{"compound": "Sb_Si at the coincidence-site-lattice interface between Si-terminated NiSi2(111) and O-terminated α-quartz SiO2(0001)", "system": "solute occupying an Si site 0.7 Å from the interface plane, one per 0.88 nm², surface cells matched 7:4, rotated by 19.1°, SiO2 strained 2.4% and 2.4%", "method": "DFT-r2SCAN", "remark": "not checked against measurements; an idealized interface, with no sites tried inside the SiO2; the partner has distorted", "E_seg relative to a substitutional site in bulk NiSi2 (negative if bound) [eV]": -1.50}
{"compound": "Cl substituting for Ni at the coincidence interface of Si-terminated NiSi2(111) with N-terminated TiN(111)", "system": "one solute per 0.88 nm² of interface, lattice-matched at 7:12 surface cells with a 10.9° twist, mismatch strain of -2.8% and -2.8% taken up by TiN", "method": "DFT-PBEsol", "remark": "not checked against measurements; an idealized interface, with no sites tried inside the TiN", "ΔE_seg for the lowest-energy segregation site, bulk NiSi2 substitutional reference (negative = attractive) [eV]": -3.65}